compound; space group; case; functional; ΔE_sub [eV]
Ba₂SrZr₃O₉; P4/mmm, No. 123; barium-site lanthanum, substituted fraction x = 1/4; PET-MAD-S 1.6+D3(BJ) (machine-learned potential); 0.35